Calculated properties

formula & space group & theory & density of states within about 0.2 eV of the Fermi energy [states/eV per atom] & Voigt–Reuss–Hill shear modulus [GPa] & polycrystalline Young's modulus (Hill) [GPa] & elastic constant C$_{11}$ [GPa] & elastic constant C$_{12}$ [GPa] & elastic constant C$_{13}$ [GPa] \\
\hline
BaGaZn & P6$_{3}$/mmc & DFT-PBEsol & 0.876 & 14.40 & 38.38 & 62.76 & 37.22 & 22.41 \\